Computed values

formula & space group & case & theory & remark & result \\
\hline
ordered In0.125Al0.875N & Cm & Zn_Al defect, ordered-alloy cell, site 4b, N coordination number 4, mean interatomic distance to these N atoms 1.90 Å & DFT-HSE06 & not checked against measurements & zero-phonon transition energy for electron capture by the q = 0 defect 3.66 eV; structural relaxation energy after a defect of charge 0 captures an electron 0.46 eV; ⟨ħω⟩ (e⁻ capture, initial q = 0) 73 meV; lower bound on the HR factor for electron capture at charge 0 6.3; classical barrier for nonradiative electron capture in the 0 charge state 5.59 eV; peak emission energy E_em for electron capture at charge 0 (if radiative) 3.20 eV \\
zinc blende boron nitride & - & Ta_B defect & DFT-HSE06 & - & zero-phonon transition energy for electron capture by the q = +2 defect 3.34 eV; structural relaxation energy after a defect of charge +2 captures an electron 0.49 eV; ⟨ħω⟩ (e⁻ capture, initial q = +2) 131 meV; lower bound on the HR factor for electron capture at charge +2 3.8; classical barrier for nonradiative electron capture in the +2 charge state 4.12 eV; peak emission energy E_em for electron capture at charge +2 (if radiative) 2.85 eV \\
diamond cubic Si & Fd-3m & Ni on Si's site & DFT-HSE06 & this method missed its lab check on levels & E_ZPL (hole capture, initial charge -1) 0.60 eV \\
2H-tungsten(IV) selenide & - & Sr_W defect & DFT-HSE06 & not converged with the cell's size & E_ZPL (hole capture, initial charge -2) 1.08 eV; Franck-Condon shift d_FC for capture of a hole by a center of charge -2 0.03 eV; PL band maximum ħω_max for radiative capture of a VBM hole in charge state -2 1.05 eV; photoluminescence linewidth at 300 K for recombination of a valence-band hole with the defect in charge state -2 0.09 eV \\
tetragonal barium metatitanate & - & In_Ba defect & r²SCAN with HSE06 band edges & the perfect host is probably unstable at 0 K; this method missed its lab check on levels & E_ZPL (hole capture, initial charge 0) 2.44 eV; Franck-Condon shift d_FC for capture of a hole by a center of charge 0 0.84 eV; average phonon energy for hole capture in charge state 0 47 meV; HR factor S, lower limit (h⁺ capture, charge state 0) 18.0; crossing-point barrier for nonradiative multiphonon hole capture by the center in charge state 0 0.75 eV; photoluminescence linewidth at 300 K for recombination of a valence-band hole with the defect in charge state 0 0.55 eV \\
zinc-blende AlAs & F-43m & P on Al's site & DD-RSH-CAM & - & E_ZPL (hole capture, initial charge 0) 1.31 eV; Franck-Condon shift d_FC for capture of a hole by a center of charge 0 0.22 eV; average phonon energy for hole capture in charge state 0 37 meV; HR factor S, lower limit (h⁺ capture, charge state 0) 6.1; crossing-point barrier for nonradiative multiphonon hole capture by the center in charge state 0 1.32 eV; PL band maximum ħω_max for radiative capture of a VBM hole in charge state 0 1.09 eV \\
bixbyite diindium trioxide & Ia-3 & Au_i defect & DD-RSH-CAM & a lower state may be missing; a charge may not be stable; this method missed its lab check on levels & zero-phonon transition energy for electron capture by the q = +2 defect 2.18 eV; structural relaxation energy after a defect of charge +2 captures an electron 1.14 eV; ⟨ħω⟩ (e⁻ capture, initial q = +2) 48 meV; classical barrier for nonradiative electron capture in the +2 charge state 0.24 eV; peak emission energy E_em for electron capture at charge +2 (if radiative) 1.04 eV; emission FWHM at 300 K for electron capture in charge state +2 0.64 eV \\
cristobalite-like germanium(IV) selenide & I-42d & B_Ge defect & r²SCAN+rVV10 with HSE06 band edges + a polaron self-interaction correction & a charge may not be stable; this method missed its lab check on levels & zero-phonon transition energy for electron capture by the q = 0 defect 1.79 eV; structural relaxation energy after a defect of charge 0 captures an electron 0.52 eV; ⟨ħω⟩ (e⁻ capture, initial q = 0) 30 meV; lower bound on the HR factor for electron capture at charge 0 17.6; classical barrier for nonradiative electron capture in the 0 charge state 0.76 eV; emission FWHM at 300 K for electron capture in charge state 0 0.41 eV \\
trigonal Te & P3121 & interstitial W & DFT-HSE06 & an unsure finite-size correction; a lower state may be missing; this method missed its lab check on levels & zero-phonon transition energy for electron capture by the q = +1 defect 0.37 eV; structural relaxation energy after a defect of charge +1 captures an electron 0.23 eV; ⟨ħω⟩ (e⁻ capture, initial q = +1) 10 meV; lower bound on the HR factor for electron capture at charge +1 23.8; classical barrier for nonradiative electron capture in the +1 charge state 0.02 eV \\
zinc-blende AlP & F-43m & interstitial N & r²SCAN with HSE06 band edges & a lower state may be missing & E_ZPL (hole capture, initial charge -1) 1.68 eV; Franck-Condon shift d_FC for capture of a hole by a center of charge -1 0.54 eV; average phonon energy for hole capture in charge state -1 52 meV; HR factor S, lower limit (h⁺ capture, charge state -1) 10.3; crossing-point barrier for nonradiative multiphonon hole capture by the center in charge state -1 0.60 eV; photoluminescence linewidth at 300 K for recombination of a valence-band hole with the defect in charge state -1 0.45 eV \\
alpha-aluminum(III) oxide & - & Ag_Al defect & DFT-HSE06 & - & zero-phonon transition energy for electron capture by the q = -1 defect 4.40 eV; structural relaxation energy after a defect of charge -1 captures an electron 1.48 eV; ⟨ħω⟩ (e⁻ capture, initial q = -1) 78 meV; lower bound on the HR factor for electron capture at charge -1 19.0; classical barrier for nonradiative electron capture in the -1 charge state 1.44 eV; peak emission energy E_em for electron capture at charge -1 (if radiative) 2.92 eV \\
sinoite (disilicon dinitride oxide) & - & Ru_Si defect & DFT-HSE06 & - & E_ZPL (hole capture, initial charge -1) 3.58 eV; Franck-Condon shift d_FC for capture of a hole by a center of charge -1 1.15 eV; average phonon energy for hole capture in charge state -1 81 meV; HR factor S, lower limit (h⁺ capture, charge state -1) 14.2; crossing-point barrier for nonradiative multiphonon hole capture by the center in charge state -1 1.28 eV; PL band maximum ħω_max for radiative capture of a VBM hole in charge state -1 2.43 eV \\
zinc blende boron monophosphide & F-43m & C_i defect & DD-RSH-CAM & a lower state may be missing; this method missed its lab check on levels & E_ZPL (hole capture, initial charge 0) 0.98 eV \\
cubic diamond (carbon) & - & P_C defect & DD-RSH-CAM & this method missed its lab check on levels & E_ZPL (hole capture, initial charge 0) 4.78 eV; Franck-Condon shift d_FC for capture of a hole by a center of charge 0 0.08 eV; PL band maximum ħω_max for radiative capture of a VBM hole in charge state 0 4.70 eV; photoluminescence linewidth at 300 K for recombination of a valence-band hole with the defect in charge state 0 0.15 eV \\
monoclinic gallium sesquioxide & - & Mo_i defect & r²SCAN with HSE06 band edges & a lower state may be missing; an unsure finite-size correction & zero-phonon transition energy for electron capture by the q = +5 defect 2.76 eV; structural relaxation energy after a defect of charge +5 captures an electron 0.89 eV; ⟨ħω⟩ (e⁻ capture, initial q = +5) 81 meV; lower bound on the HR factor for electron capture at charge +5 11.1; classical barrier for nonradiative electron capture in the +5 charge state 0.98 eV; emission FWHM at 300 K for electron capture in charge state +5 0.66 eV \\
2H-tungsten(IV) sulfide & P6_3/mmc & Ti_W defect & DFT-HSE06 & this method missed its lab check on levels & E_ZPL (hole capture, initial charge -2) 0.81 eV; Franck-Condon shift d_FC for capture of a hole by a center of charge -2 0.02 eV; PL band maximum ħω_max for radiative capture of a VBM hole in charge state -2 0.80 eV; photoluminescence linewidth at 300 K for recombination of a valence-band hole with the defect in charge state -2 0.07 eV \\